According to rev-vdW-DF2, dissociation of adsorbed SiH2I2 into SiH2I* and I* on Si-terminated Mo5Si3(110) (remark: the barrier may be too low, as DFT didn't follow the whole path; it probably has a faster way to split) has a Si–I distance in the transition state, breaking bond of 3.46 Å, a ν‡ (magnitude of the imaginary frequency, fixed slab) of 22 1/cm, a Bader charge on the adsorbate in the transition state (net) of -0.52 e and a ZPE correction to the forward barrier of -0.02 eV.
At the rev-vdW-DF2 level, the reaction SiI3OC(CH3)(CHC(CH3)(O))* → SiI2OC(CH3)(CHC(CH3)(O))* + I* on Ni/Si-terminated NiSi(010) (axes b < a < c) (remark: the barrier may be too low, as DFT didn't follow the whole path; it probably has a faster way to split) shows a Si–I distance in the transition state, breaking bond of 2.83 Å, a ν‡ (magnitude of the imaginary frequency, fixed slab) of 74 1/cm, a Bader charge on the adsorbate in the transition state (net) of -2.39 e and a ZPE correction to the forward barrier of -0.02 eV.